Calculated properties

Task: estimate the r²SCAN-L result for Ag2CaGeS4 in I222, #23.
Answer: electron effective mass m* 0.28 m_e

Q: What does r2SCAN give for B2Cd5O14P2Zn in P1, #1?
A: The electron effective mass m* is 0.42 m_e.

Task: estimate the r²SCAN+D3(BJ) result for MgPSe3 in R-3, #148 (remark: doubtful: two programs disagree under rVV10).
Answer: electron effective mass m* 0.62 m_e

Task: estimate the r²SCAN+rVV10 result for CdO6SnW in P42nm, #102.
Answer: electron effective mass m* 0.82 m_e